Computed values

LaRu3Si2 (P6/mmm), at 4 GPa
functional: DFT-PBEsol
density of states within about 0.2 eV of the Fermi level: 0.914 states/eV per atom

ordered VSe0.5Te1.5 (P3m1)
functional: PBE+D3(BJ)
density of states within about 0.2 eV of the Fermi level: 0.464 states/eV per atom
spin polarisation near the Fermi level: -29.28 %
largest spin moment on one atom: 0.837 μB

Nb (Fm-3m)
functional: DFT-PBE
density of states within about 0.2 eV of the Fermi level: 1.532 states/eV per atom
mean Fermi velocity: 4.894 10⁵ m/s

Bi2SnSr (I4/mmm), uniaxial [110] strain of -1.6%
functional: BLYP
remark: doubtful: it relaxed to a cell whose proportions differ from the given one's by over 8%
density of states within about 0.2 eV of the Fermi level: 0.427 states/eV per atom
energy relative to the unstrained cell: 0.798 meV/atom
uniaxial stress, positive in tension: -0.467 GPa

anti-CdI2-type Ag2O
functional: DFT-PBE
density of states within about 0.2 eV of the Fermi level: 0.660 states/eV per atom
mean Fermi velocity: 3.537 10⁵ m/s
Drude plasma energy (mean over directions): 4.493 eV
Drude plasma energy (in the basal plane): 4.461 eV
Drude plasma energy (along c): 4.556 eV
resistivity times mean free path, ρλ (mean over directions): 11.07 10⁻¹⁶ Ω m²

Ta2CN (P3m1), -1% isotropic strain within the (0001) plane
functional: optB86b-vdW
density of states within about 0.2 eV of the Fermi level: 0.570 states/eV per atom
mean Fermi velocity: 3.527 10⁵ m/s

ordered W0.5Mo0.5N (P63/mmc), +1.5% isotropic strain within the (0001) plane
functional: DFT-PBE
density of states within about 0.2 eV of the Fermi level: 0.378 states/eV per atom
energy relative to the unstrained cell: 9.886 meV/atom
mean in-plane stress, positive in tension: 9.938 GPa

WTiGe2Si2 (C2)
functional: DFT (r2SCAN)
density of states within about 0.2 eV of the Fermi level: 0.363 states/eV per atom

Ga2NP (P3m1), on the lattice of Al2NP
functional: RPBE
density of states within about 0.2 eV of the Fermi level: 0.074 states/eV per atom

ordered MnTe0.5Se0.5 (P3m1)
functional: DFT-PBEsol
remark: doubtful
density of states within about 0.2 eV of the Fermi level: 0.437 states/eV per atom
spin polarisation near the Fermi level: -49.57 %

Au2PdInSn4 (P2/m)
functional: DFT (r2SCAN)
density of states within about 0.2 eV of the Fermi level: 0.403 states/eV per atom

ordered W0.25Mo0.75 (R-3m)
functional: DFT-PBEsol
density of states within about 0.2 eV of the Fermi level: 0.573 states/eV per atom
mean Fermi velocity: 7.631 10⁵ m/s